Simulation summary

Compound, Space group, System, Theory, Calculated band gap [eV]
RbScTe2(11-20) surface, P63/mmc, 10.6-Å-thick slab, HISS+SOC, 2.05
CuGa2AsTe2, F222, -, HSEsol, 0.78
LaIr2GeP(100) surface, P4/nmm, 6.2-Å-thick slab, PBEsol, 0.00
Sr3Mg2, P4/mmm, -, HISS, 0.00
CsRbTc2F12, R-3m, -, HSE06, 1.24
NbSiSb(100) surface, P4/nmm, 3.6-Å-thick slab, r2SCAN+SOC, 0.00
SrIr4Ga2Ge4, I-42m, "(001) surface, 4.5 Å film", r2SCAN, 0.00
TaRh2, Cmmm, -, MVS, 0.00
Ta2NiAl3, P63/mmc, "(10-10) surface, 4.4 Å film", PBEsol, 0.00
HfTiNbPd(110) surface, P4mm, 9.2-Å-thick slab, HSE06, 0.00
V2MoGe6(001) surface, C222, 13.2-Å-thick slab, HSE12s, 0.00
CuFe2S3, Pnma, -, HSE06, 0.00